{"formula": "In6IrO12", "sg": "R-3, no. 148", "case": "(0001) slab, terminated by 3 O over 3 O and 3 In", "xc": "r²SCAN", "outward relaxation of surface O atoms relative to the slab center [Å]": -0.08}
{"formula": "Pb2(HF2)(PF6)F2", "sg": "P-1, no. 2", "case": "(101) slab, terminated by Pb over F", "xc": "r2SCAN+rVV10", "outward relaxation of surface Pb atoms relative to the slab center [Å]": -0.25}